DFT results

r2SCAN+rVV10 run on polar orthorhombic (Pca21) Hf0.5Zr0.5O2 with Ba on 3.12% of the cation sites and compensating vacancies on 1.56% of the O sites, clamped to the polar phase's (111) plane at +3% biaxial strain, in its own lowest orientation, one quasi-random Zr16Hf15BaO63 cell finished: ECN of Ba = 7.1, mean bond distance of Ba to its bonded neighbours = 2.617 Å, ECN of Hf = 6.4, mean bond distance of Hf to its bonded neighbours = 2.137 Å, ECN of Zr = 6.3, mean bond distance of Zr to its bonded neighbours = 2.149 Å
r2SCAN+rVV10 run on tetragonal (P42/nmc) Hf0.5Zr0.5O2 with Ba on 3.12% of the cation sites and Ta on 6.25% of the cation sites, stress-free, one quasi-random Zr15Hf14Ta2BaO64 cell (remark: the tetragonal cell is distorted, and is tetragonal only on average) finished: ECN of Ba = 7.9, mean bond distance of Ba to its bonded neighbours = 2.541 Å, ECN of O = 3.1, mean bond distance of O to its bonded neighbours = 2.124 Å
r2SCAN+rVV10 run on Ba-doped SrTiO3 perovskite (4 Ba replacing Sr per 8 f.u.), one quasi-random cell, (110) film clamped to the lattice of SrRuO3, space group Ama2 (remark: not checked against measurements; functionals give different space groups; for one orientation of the dopants) finished: ECoN(Ba) = 11.9, maximum atomic displacement of Ba relative to its ideal position = 0.07 Å, average Ti–ligand bond length = 1.951 Å, minimum first-shell bond length R_min of Ti = 1.867 Å, ECoN(Ti) = 5.7, maximum atomic displacement of Ti relative to its ideal position = 0.14 Å